Computed values

Crystal & Symmetry & Case & Theory & Surface energy σ [J m-2] \\
\hline
Zr3TiO8 & I-42m & (001) surface & r²SCAN & 1.3 \\
NaSr17Cu18P18 & P-3m1 & (01-11) surface & r²SCAN & 1.0 \\
Nb$_{2}$Mg$_{3}$O$_{8}$ (110) & C2/c & - & r²SCAN & 0.9 \\
Cd$_{4}$Te$_{6}$O$_{13}$Cl$_{6}$ (01$\bar{1}$) & P$\bar{1}$ & - & r²SCAN+rVV10 & 0.5 \\
Pd$_{8}$Ge (411) & I4/mmm & - & RPBE & 1.1 \\
TiMn2Al5 & I4/mmm & (116) surface & r²SCAN & 1.7 \\
InCdAgSe$_{3}$ (51$\bar{2}$) & Cm & - & r²SCAN+rVV10 & 0.5 \\
PbSrLi$_{2}$O$_{4}$ (100) & I$\bar{4}$2m & - & r²SCAN & 0.9 \\
Zn$_{16}$Se$_{15}$S (043) & Cm & - & r²SCAN & 0.4 \\
Sr2P2Se6 & P21/c & (011) surface & r²SCAN & 0.2 \\
Al$_{8}$Mn$_{4}$U (101) & I4/mmm & - & r²SCAN & 1.6 \\
Ru$_{3}$W (10$\bar{1}$0) & P$\bar{6}$m2 & - & r²SCAN+rVV10 & 3.3 \\